[optPBE-vdW] triclinic CdAuCuGeS3Te in P1, no. 1, P = 2 GPa (remark: doubtful: the gap is so narrow that the bands may be crossed or inverted): theoretical band gap = 0.14 eV
[HSE06] orthorhombic Ga3InSbAs3 in Amm2, no. 38, P = 1 GPa: theoretical band gap = 0.76 eV
[HSE06] cubic Ru4ZrMg in F-43m, no. 216, with the lattice vectors of MgZrFe4: theoretical band gap = 0.00 eV
[HSE06] NiB4 in R-3m, +2% biaxial strain in the (0001) plane: theoretical band gap = 0.00 eV
[vdW-DF] tetragonal AlRuMn in P4/nmm, no. 129: theoretical band gap = 0.00 eV
[DD-r2SCANH] tetragonal AuRb3Br2 in I4/mmm, no. 139, with the lattice vectors of Rb3AuI2: theoretical band gap = 5.01 eV
[HSE06] monoclinic SnSeS4 in P2/m, no. 10, P = 2 GPa: theoretical band gap = 1.52 eV
[HSE06] La3FeGe in P4mm, on the lattice of La3FeSn: theoretical band gap = 0.00 eV